- Br<sub>6</sub>PY<sub>4</sub> (Pbam): r2SCAN+rVV10 average Y Bader charge 1.77 e, average P Bader charge -2.39 e, average Br Bader charge -0.78 e
- MnRu3Ir12 (P4/mmm): DFT-r2SCAN 3d-projected local density of states at the Fermi level per eV per manganese atom 0.55, 4d-projected local density of states at the Fermi level per eV per ruthenium atom 1.13, 5d-projected local density of states at the Fermi level per eV per iridium atom 0.75
- Ag5Al (Cm): DFT-r2SCAN 4d-projected local density of states at the Fermi level per eV per silver atom 0.043, 3p-projected local density of states at the Fermi level per eV per aluminum atom 0.49
- C<sub>8</sub>H<sub>14</sub>O<sub>10</sub> (P2<sub>1</sub>/c): r2SCAN+rVV10 electron effective mass for density of states calculations 13 mₑ, effective density of states in the conduction band at room temperature 1.2e+21 cm^-3, energy separation between the two lowest conduction bands 0.00 eV, hole eff. mass 17 mₑ, effective hole mass for density of states calculations 15 mₑ, N<sub>V</sub> (300 K) 1.4e+21 cm^-3
- CoNTi<sub>3</sub> (Cmcm): DFT-r2SCAN average Bader volume of Ti 10.5 Å3, average Bader volume of Co 20.3 Å3, average Bader volume of N 11.3 Å3
- CsTl(SO4)2 (P-3): DFT-r2SCAN average electron effective mass 1.90 mₑ
- CdF<sub>9</sub>Mg<sub>2</sub>Rb<sub>3</sub> (P-3m1): DFT-r2SCAN Rb 4p electron count per atom (filled states) 6.0, VBM-referenced center of mass of the occupied Rb 4p partial DOS -6.74 eV, Cd 4d electron count per atom (filled states) 9.9, VBM-referenced center of mass of the occupied Cd 4d partial DOS -4.54 eV, F 2p electron count per atom (filled states) 5.8, VBM-referenced center of mass of the occupied F 2p partial DOS -1.16 eV
- raspite (lead(II) tungstate): DFT-r2SCAN electron effective mass in a direction tilted 8 degrees from the c axis 1.7 mₑ, conduction-band effective mass along b 5.6 mₑ, electron effective mass at 8° from the normal to the bc plane 13 mₑ
- F<sub>6</sub>MoNi (R-3): r2SCAN+U shear elastic modulus 28.2 GPa, modulus of elasticity in tension 64.7 GPa, lateral contraction ratio ν 0.15, mass density 4.33 g cm⁻³, bulk modulus (K) 26.3 GPa, A<sub>U</sub> 3.1
- Ba2Pt3RhO12 (R-3m): DFT-HSE06 calculated band gap in one spin channel 3.88 eV
- CeGdSe<sub>3</sub> (Pnma): r2SCAN+rVV10 formation energy per atom -2.20 eV/atom
- La2Pt3AgSi4 (P-4m2): DFT-r2SCAN mean atomic volume 18.6 Å³/atom